Computed values

Y2SiO4Te (space group Pbcm), interstitial H atom (H_i) by the study of a defect (r2SCAN, against HSE06's band edges) -> defect's formation energy in mid-gap, under the growth that favours it 1.85 eV
Ta2SiO7 (space group C2/c), interstitial H atom (H_i) by the study of a defect (r2SCAN, against HSE06's band edges) -> defect's formation energy in mid-gap, under the growth that favours it -0.01 eV
SiSe2 (space group Ibam), B on Si's site by the study of a defect (r2SCAN+rVV10, against HSE06's band edges, with one trapped carrier's self-interaction removed) -> defect's formation energy in mid-gap, under the growth that favours it 0.68 eV
Mg2YLa3Te2Se6 (space group P2_1/c), substitutional Ca impurity at the La site (CaLa) by the study of a defect (r2SCAN, against HSE06's band edges, with one trapped carrier's self-interaction removed) -> defect's formation energy in mid-gap, under the growth that favours it 0.16 eV
InAlO3 (space group P63mc), interstitial H by the study of a defect (r2SCAN, against HSE06's band edges) -> defect's formation energy in mid-gap, under the growth that favours it 0.32 eV
Zn4SeS3 (space group P-43m), substitutional Li impurity at the Zn site (LiZn) by the study of a defect (r2SCAN+rVV10, against HSE06's band edges, with one trapped carrier's self-interaction removed) -> defect's formation energy in mid-gap, under the growth that favours it -0.03 eV
MgSiN2 (space group R-3m), interstitial F by the study of a defect (r2SCAN, against HSE06's band edges) -> defect's formation energy in mid-gap, under the growth that favours it 7.21 eV, mid-gap cost of interstitial F from its element 1.93 eV
CuMgHgAlTe4 (space group I-4), interstitial H by the study of a defect (r2SCAN, against HSE06's band edges) -> defect's formation energy in mid-gap, under the growth that favours it 1.76 eV
Be3Po2Te (space group Cmc21), interstitial H by the study of a defect (r2SCAN, against HSE06's band edges) -> defect's formation energy in mid-gap, under the growth that favours it 1.16 eV
Cd2SbI (space group I-42d), interstitial H atom (H_i) by the study of a defect (r2SCAN+rVV10, against HSE06's band edges) -> defect's formation energy in mid-gap, under the growth that favours it 1.35 eV
Ge2TeI2 (space group R-3m), interstitial H atom (H_i) by the study of a defect (r2SCAN+rVV10, against HSE06's band edges) -> defect's formation energy in mid-gap, under the growth that favours it 1.27 eV
Al2CaO4 (space group P2_1/m), interstitial H atom (H_i) by the study of a defect (r2SCAN, against HSE06's band edges) -> defect's formation energy in mid-gap, under the growth that favours it 1.92 eV
Al4Zn3O9 (space group P-1), interstitial Cu atom (Cu_i) by the study of a defect (r2SCAN, against HSE06's band edges) -> defect's formation energy in mid-gap, under the growth that favours it 2.47 eV, mid-gap cost of interstitial Cu from its element 2.47 eV
Au3K3Br8 (space group C2/c), substitutional Ca impurity at the K site (CaK) by the study of a defect (r2SCAN+rVV10, against HSE06's band edges, with one trapped carrier's self-interaction removed) -> defect's formation energy in mid-gap, under the growth that favours it 1.11 eV
Mg4TeSe3 (space group R-3m), interstitial H atom (H_i) by the study of a defect (r2SCAN+rVV10, against HSE06's band edges) -> defect's formation energy in mid-gap, under the growth that favours it 1.92 eV
Bi4Si3O12 (space group I-43d), O vacancy by the study of a defect (r2SCAN, against HSE06's band edges) -> defect's formation energy in mid-gap, under the growth that favours it 2.58 eV
Al5LiAs4S2 (space group Pmc2_1), substitutional Ge impurity at the As site (GeAs) by the study of a defect (r2SCAN+rVV10, against HSE06's band edges, with one trapped carrier's self-interaction removed) -> defect's formation energy in mid-gap, under the growth that favours it 0.29 eV
SnHf2O5 (space group P2_1/c), substitutional Sc impurity at the Hf site (ScHf) by the study of a defect (r2SCAN+rVV10, against HSE06's band edges, with one trapped carrier's self-interaction removed) -> defect's formation energy in mid-gap, under the growth that favours it 0.56 eV
SiO2 (space group Ibam), interstitial Cu atom (Cu_i) by the study of a defect (r2SCAN, against HSE06's band edges) -> defect's formation energy in mid-gap, under the growth that favours it 2.26 eV, mid-gap cost of interstitial Cu from its element 2.26 eV
Zn2Be2MgPo5 (space group C2), interstitial H atom (H_i) by the study of a defect (r2SCAN, against HSE06's band edges) -> defect's formation energy in mid-gap, under the growth that favours it 1.63 eV
TiCu4S4 (space group I-42m), substitutional P impurity at the S site (PS) by the study of a defect (r2SCAN, against HSE06's band edges) -> defect's formation energy in mid-gap, under the growth that favours it 0.87 eV
chalcopyrite AlAgS2 (space group I-42d), substitutional Be impurity at the Al site (BeAl) by the study of a defect (r2SCAN+rVV10, against HSE06's band edges, with one trapped carrier's self-interaction removed) -> defect's formation energy in mid-gap, under the growth that favours it 0.11 eV
CdBe4Te5 (space group I-4), interstitial H by the study of a defect (r2SCAN+rVV10, against HSE06's band edges) -> defect's formation energy in mid-gap, under the growth that favours it 1.67 eV
AgLi2I3 (space group C2/m), substitutional Te impurity at the I site (TeI) by the study of a defect (r2SCAN+rVV10, against HSE06's band edges, with one trapped carrier's self-interaction removed) -> defect's formation energy in mid-gap, under the growth that favours it 0.57 eV
Cu2BaGeS4 (space group P3_121), substitutional P impurity at the S site (PS) by the study of a defect (r2SCAN, against HSE06's band edges) -> defect's formation energy in mid-gap, under the growth that favours it 1.08 eV, peak energy of the acceptor's emission 1.11 eV
CuGaTe2 (space group Pna21), interstitial H by the study of a defect (r2SCAN+rVV10, against HSE06's band edges) -> defect's formation energy in mid-gap, under the growth that favours it 1.63 eV
ilmenite-type MgGeO3, interstitial Cl atom (Cl_i) by the study of a defect (r2SCAN, against HSE06's band edges) -> defect's formation energy in mid-gap, under the growth that favours it 7.71 eV, mid-gap cost of interstitial Cl from its element 6.51 eV
reidite (ZrSiO4), interstitial Ag atom (Ag_i) by the study of a defect (r2SCAN, against HSE06's band edges) -> defect's formation energy in mid-gap, under the growth that favours it 7.62 eV, mid-gap cost of interstitial Ag from its element 7.62 eV
BiMgO5P (space group P2_1/c), substitutional Li impurity at the Mg site (LiMg) by the study of a defect (r2SCAN, against HSE06's band edges, with one trapped carrier's self-interaction removed) -> defect's formation energy in mid-gap, under the growth that favours it 0.32 eV
NbAlTe2I5 (space group C2/m), interstitial H atom (H_i) by the study of a defect (r2SCAN+rVV10, against HSE06's band edges) -> defect's formation energy in mid-gap, under the growth that favours it 0.72 eV
GaCuGe2P4 (space group I-4), interstitial H atom (H_i) by the study of a defect (r2SCAN+rVV10, against HSE06's band edges) -> defect's formation energy in mid-gap, under the growth that favours it 1.91 eV
As4S3 (space group R3m), substitutional P impurity at the S site (PS) by the study of a defect (r2SCAN+rVV10, against HSE06's band edges) -> defect's formation energy in mid-gap, under the growth that favours it 1.23 eV